Computed values

PBEsol run on amorphous InGaZnO₄ slab bearing 6.9 OH per square nanometer of surface, band of the In-O stretch of OH bonded to Al and In (mixed with the bend of OH bonded to Al and In; the lower in wavenumber of 2 such; one mode per cell) at the reacting site before the step O-H* + O-AlMe2* → (O)2AlMe* + CH4 (earlier: AlMe3 monomer binds at O-H and loses Me as CH4), cell area 1.2 nm² (remark: such values missed their lab check in r2SCAN+rVV10; one small patch, and a learned potential made the glass; less sure, as it couples to atoms that were held) finished: vibrational frequency in the harmonic approximation = 356 1/cm
rev-vdW-DF2 run on OH-terminated α-cristobalite SiO₂(101) with 4.9 single Si-OH groups per nm², band of the Si-O stretch of OH bonded to Si (mixed with the motion of the slab's own bonds; the lower in wavenumber of 2 such; one mode per cell) at the reacting site before the step O-HfCl3* + HCOOH → O-HfCl2(O2CH)* + HCl (earlier: HfCl4 binds at O-H and loses Cl as HCl), cell area 1.6 nm² (remark: such values missed their lab check in r2SCAN+rVV10) finished: vibrational frequency in the harmonic approximation = 903 1/cm
PBEsol run on H:Si(001)-2×1, band of the Si-H stretch of SiH bonded to two Si and Sn (one mode per cell) at the reacting site after the step H* + H* → H2(g) (at neighbouring atoms of two dimers in one row (Si-H and Sn-H)), cell area 2.4 nm² (remark: the product may have lower forms) finished: vibrational frequency in the harmonic approximation = 2073 1/cm
rev-vdW-DF2 run on (0001)-oriented β-Si₃N₄ with 6.0 NH₂ and 6.0 NH surface species per nm², band of the bend of NH bonded to two Si (mixed with the rock of BH2 bonded to B and N; the 3rd highest in wavenumber of 3 such; one mode per cell) at the reacting site after the step N-H* + B2H6 → N-B2H5* + H2, cell area 1.5 nm² (remark: such values missed their lab check in r2SCAN+rVV10; the product may have lower forms) finished: vibrational frequency in the harmonic approximation = 787 1/cm
rev-vdW-DF2 run on clean Ru(0001) surface, band of the rock of CH3 bonded to N (mixed with the antisymmetric N-C stretch of CH3 bonded to N; the 3rd highest in wavenumber of 4 such; one mode per cell) at the reacting site after the step Ta(NMe2)5 → Ta(NMe2)4* + NMe2*, cell area 1.0 nm² (remark: such values missed their lab check in r2SCAN+rVV10; the product may have lower forms) finished: vibrational frequency in the harmonic approximation = 1007 1/cm
r²SCAN+rVV10 run on clean Mo(110) surface, band of the symmetric Mo-Si stretch of SiH bonded to four Mo (one mode per cell) at the reacting site after the step SiH2Cl* → SiH2* + Cl* (earlier: SiH2Cl2 dissociates at its bond to Cl), cell area 1.1 nm² (remark: such values missed their lab check in r2SCAN+rVV10; the product may have lower forms) finished: vibrational frequency in the harmonic approximation = 379 1/cm, ω_harm (D in place of H) = 371 1/cm
r²SCAN+rVV10 run on hydroxylated α-Al₂O₃(0001) with a bridging OH density of 15.3 nm⁻², band of the rock of CH3 bonded to Si (the 2nd highest in wavenumber of 3 such; 2 modes per cell) at the reacting site before the step O-SiMe3* + ZnEt2 → O-ZnEt* + SiMe3Et (earlier: SiMe3(NMe2) binds at O-H and loses NMe2 as HNMe2), cell area 1.4 nm² (remark: such values missed their lab check in r2SCAN+rVV10) finished: intensity-weighted harmonic frequency ΣI_iω_i/ΣI_i = 759 1/cm
r2SCAN run on zinc-blende GaP, (V(P) + N(P)) complex, charge -1, C1 symmetry, local vibrational mode: the 3rd highest of 3 finished: vibrational frequency in the harmonic approximation = 441 1/cm, harmonic vibrational frequency (64-site supercell, single k-point) = 448 1/cm, harmonic vibrational frequency with the defect's ¹⁴N replaced by ¹⁵N = 428 1/cm
r²SCAN+rVV10 run on clean (1̄11) facet of m-HfO₂, band of the rock of CH3 bonded to Si (the 2nd highest in wavenumber of 3 such; one mode per cell) at the reacting site after the step SiMe2(NMe2)2 → SiMe2(NMe2)* + NMe2*, cell area 1.3 nm² (remark: such values missed their lab check in r2SCAN+rVV10; the product may have lower forms) finished: vibrational frequency in the harmonic approximation = 740 1/cm, ω_harm (D in place of H) = 576 1/cm
HSE06 at r²SCAN's lattice run on wurtzite AlN, (Hᵢ + Ti(Al)) complex, charge -1, Cs symmetry, local vibrational mode: the highest of 3, mainly a stretch of Ti-H finished: vibrational frequency in the harmonic approximation = 1854 1/cm
rev-vdW-DF2 run on bare Ir(111), band of the antisymmetric C-H stretch of CH3 bonded to C (one mode per cell) at the reacting site after the step Pt(MeCp)Me3 → Pt(MeCp)Me2* + Me*, 1.0 nm² cell (remark: such values missed their lab check in r2SCAN+rVV10; other bonds also changed, which the equation doesn't show; the product may have lower forms) finished: vibrational frequency in the harmonic approximation = 3021 1/cm
r2SCAN run on zinc-blende GaAs (space group F-43m), C on As's site next to interstitial Li, charge 0, C3v symmetry, local vibrational mode: the 4th highest of 4 finished: vibrational frequency in the harmonic approximation = 367 1/cm, harmonic mode frequency ω (defect Li as ⁶Li instead of ⁷Li) = 391 1/cm